Calculated properties

Q: What does HSE06 on r²SCAN+rVV10 geometries give for perovskite (SrTiO3)_8 containing 4 Sr-site Bi and 4 Ti-site Sc (disorder modeled by one quasirandom supercell at zero stress) (remark: not checked against measurements)?
A: The formation energy relative to 0.5 perovskite SrTiO3 + 0.5 perovskite BiScO3 is 87.4 meV per formula unit.